Computed values

N-substituted γ-InSe (R3m, 2% N on the Se site, 3.4×10²⁰ cm⁻³), bulk layered crystal, periodic array of neutral dopants, site beside 3 In (in its layer's lower half, along z), at the undoped r2SCAN+rVV10 lattice, site symmetry 3m by r2SCAN+rVV10 (remark: not checked against measurements; another form is close in energy, and other methods may prefer it) -> lattice strain ε⊥c for an unconstrained cell -0.231 %, linear lattice dilation per unit dopant density -7.33 Å³, calculated bandgap shift caused solely by the dopants' lattice strain 0.020 eV